formula & symmetry & functional & remark & magnetic moment [μB per atom] \\
\hline
BaPbUCoO6 & P4/nmm & PBEsol & doubtful & 0.29 \\